formula, system, theory, remark, "formation energy, ΔE_form, using solid Co, CH4 gas and H2 gas as references [eV]", weakening of adsorption relative to the clean surface (positive if weaker) [eV]
"Co(CH2CHCH2) on Si-precovered (16.1 nm⁻²), Si-terminated CoSi2(111)", 1.12 nm² cell, r2SCAN+rVV10//rev-vdW-DF2, the same calculation in rev-vdW-DF2 missed its lab check on clean surfaces, 2.52, 0.49